Computed values

r²SCAN+rVV10 with HSE06 band edges run on NiAs-type magnesium telluride [P63/mmc], Li incorporated on the Mg sublattice finished: transition level above valence band (0/-1) = 0.02 eV, transition level below conduction band (0/-1) = 1.49 eV
r²SCAN with HSE06 band edges run on Ba3SrO4 [Cmmm], Sr-on-Ba antisite, 4f position, fractional coordinates 0.25, 0.25, 0.5 (remark: Its formation energy is below zero at every Fermi level, so either the crystal takes up this defect in bulk, or a competing phase that would limit it isn't listed) finished: transition level above valence band (+1/0) = 0.05 eV, transition level below conduction band (+1/0) = 3.35 eV
r²SCAN+rVV10 with HSE06 band edges run on Zn3BeTe4 [I-42m], interstitial H finished: transition level above valence band (+1/-1) = 0.84 eV, transition level below conduction band (+1/-1) = 1.94 eV
HSE run on BaIn2O4 [P21/m], N incorporated on the O sublattice, at (0.15, 0.25, 0.07) on a 2e lattice site (remark: further charges may be stable) finished: transition level above valence band (+3/0) = 1.29 eV, transition level below conduction band (+3/0) = 2.42 eV, transition level above valence band (0/-1) = 1.70 eV, transition level below conduction band (0/-1) = 2.00 eV
HSE run on MgZnSeS [P3m1], interstitial H finished: transition level above valence band (+1/-1) = 1.99 eV, transition level below conduction band (+1/-1) = 0.86 eV
r²SCAN run on indium(III) phosphide, O incorporated on the P sublattice paired with O incorporated on the P sublattice finished: transition level above valence band (+2/0) = 0.39 eV
PBE0 run on low quartz (silicon dioxide), C incorporated on the O sublattice paired with C incorporated on the O sublattice finished: transition level above valence band (0/-1) = 6.31 eV
r²SCAN run on alpha-quartz GeO2 [P3121], vacancy of Ge next to a vacancy of O (remark: the host may rearrange around v_Ge–v_O(-4); v_Ge–v_O(-4) may not be converged; v_Ge–v_O can rearrange into a lower defect) finished: transition level above valence band (-2/-4) = 4.42 eV